Simulation summary

non-crystalline In–Ga–Zn oxide with [In]:[Ga]:[Zn] = 4:1:1, In atom (bonded to 5 O; 3.44 Å from the defect) at an O vacancy holding one H (charge -1; as H on metal; the missing O was bonded to 2 In and 1 Ga; nearest metals In at 1.7 Å, In at 1.8 Å, In at 2.1 Å, In at 3.0 Å and In at 3.6 Å) / HSE06 on r2SCAN geometries (remark: such values missed their lab check, which had only other elements; a learned potential made the glass; it may ionize in a larger cell; metals trap two of the electrons, and in HSE06 such forms are almost never as stable as charge +1) / C_Q (e²qQ/h) of ¹¹⁵In: 282 MHz
Al(C₂H₅)₂ adsorbed on θ-CuAl₂(001) with Al termination / RPBE//rev-vdW-DF2 (remark: the same calculation in rev-vdW-DF2 missed its lab check) / energy of formation from Al(s), CH₄(g) and H₂(g): 3.30 eV
α-aluminum oxide, interstitial Rh, net spin 1 μB at charge +2 and 2 μB at charge +1 / hybrid DFT (HSE06) (remark: the carrier changes its orbital on the way; from an extrapolated curve; such barriers missed their lab check, and real ones can be far lower) / classical electron capture barrier at charge +2 from the configuration coordinate diagram: 0.88 eV / classical hole-capture energy barrier from the crossing of the configuration-coordinate curves, initial charge +1: 0.90 eV
Mo5Si3 (I4/mcm), interstitial Si / r2SCAN + transition-state theory with r2SCAN vibrations (remark: this method missed its lab check on diffusion in compounds) / log10 of the defect diffusivity in the basal plane in cm²/s at 300 °C: -13.2
gaseous IrS, name: iridium monosulfide / binary-encounter-Bethe (BEB) theory on Hartree-Fock orbitals with an ωB97M-V threshold (remark: not checked against measurements; Hartree-Fock's electronic state may differ from DFT's) / total cross section for ionization by electron impact at 70 eV: 9.68 Å² / total cross section for ionization by electron impact at 100 eV: 9.20 Å² / total cross section for ionization by electron impact at 200 eV: 7.14 Å² / total cross section for ionization by electron impact at 500 eV: 4.15 Å² / total cross section for ionization by electron impact at 1000 eV: 2.51 Å²
Rh(CO)₂* → Rh(CO)* + CO* on Al/Rh-terminated RhAl(110) / harmonic transition-state theory on rev-vdW-DF2 (remark: this method missed its lab check on barriers) / log10(k_f/s⁻¹) at 200 °C: 6.3 / log10(k_f/s⁻¹) at 300 °C: 7.5 / log10(k_f/s⁻¹) at 400 °C: 8.4 / lg(k_rev/s⁻¹) at 300 °C, site-normalised, unit coverages: 10.1
a-SiO₂ with an OH site density of 4.1 sites/nm², bis(cyclopentadienyl)ruthenium adsorbed on a full inhibitor layer of (dimethylamino)trimethylsilane (bound by SiMe3(NMe2) + H* → SiC3H9* + C2H7N; 2.8 per nm²), 1.45 nm² cell / r2SCAN+rVV10 (remark: not checked against measurements; one patch of a glass that a learned potential made; the slab has a lower form) / adsorption energy for molecular (undissociated) adsorption, negative if favourable: -0.54 eV
H/Ge(100)-(2×1) at 1 ML coverage (one H on each dimerized Ge), band of the antisymmetric deformation of CH3 bonded to N (the lower in wavenumber of 2 such; 3 modes per cell) at the reacting site after the step Ge-H* + Hf(NEtMe)4 → Ge-Hf(NEtMe)3* + HNEtMe, 1.3 nm² cell / r2SCAN+rVV10 (remark: not checked against measurements; this method's intensities are noisy on Si and Ge, and weak ones by twofold or more; the product may have lower forms) / IR intensity per cell from the dynamic dipole normal to the surface: 5.1 km/mol
zincite (zinc oxide), substitutional Cu impurity at the Zn site next to a vacancy on the Zn sublattice, charge +1, spin 2, about C1 symmetry, nucleus: Cu with 4 O at 1.82 to 1.94 Å, part of the defect and with the most spin / DD-PBE0 on HSE06 geometries (remark: the ground state is unsure; sensitive to the k-mesh) / Voronoi spin population of the atom: 0.979 electrons
hexagonal boron nitride, substitutional Sr impurity at the B site / hybrid DFT (HSE06) (remark: not checked against measurements) / highest thermodynamically stable charge state: 1 e / lowest stable charge state: -1 e
single Si adatom on Si(111), with one H on each top Si atom / r2SCAN+rVV10 (remark: it has partly or wholly broken a bond of the surface) / d(ad–H), shortest, most stable site: 1.53 angstrom / height above the topmost atom of the clean surface at the most stable adsorption site: 0.37 angstrom / QTAIM (Bader) charge at the minimum-energy site: 0.94 e / size of the adatom's Hirshfeld spin moment at its lowest-energy binding site: 0.00 μB
reaction MoH2Cp2* → MoH2(cyclo[CCHCHCHCH])(Cp)* + H* on Mo(110) precovered with 1.1 (Cp) per nm², 1.75 nm² cell / RPBE//rev-vdW-DF2 / transition-state energy referenced to the vapour-phase reactant: -0.88 eV